- Cs2UO4 in I4/mmm: r2SCAN+rVV10 net spin moment 0.00 μ_B/atom
- HgInAlTe4 in I-4: DD-RSH-CAM with spin-orbit coupling theoretical minimum direct energy gap less the fundamental gap with the dielectric-dependent range-separated hybrid DD-RSH-CAM 0.00 eV
- RbKWO4 in C2/m: r2SCAN+rVV10 net spin moment 0.00 μ_B/atom
- Li2CoRhO4 in Pmc2_1: r2SCAN+U theoretical E_gap 1.69 eV